CaNi5Al7 (space group C2), Ga substituting for Al (next to 6 Al and 4 Ni), 1 in 14 | r²SCAN+rVV10 | substitution energy: 0.11 eV
PbS (space group No. 11), Au dopant on a Pb site (6-fold site), 1 in 16 | PBEsol | substitution energy: 1.77 eV
rhombohedral Bi2Te3 (space group No. 166), Se dopant on a Bi site, 1 in 14 | PBEsol (remark: doubtful: it includes the strain energy of another functional's geometry) | substitution energy: 1.57 eV
Ti3S4Se2 (space group No. 156), As dopant on a Se site (site 2 of 2), 1 in 8 | r²SCAN+SOC (remark: doubtful: it includes the strain energy of another functional's geometry) | substitution energy: 1.77 eV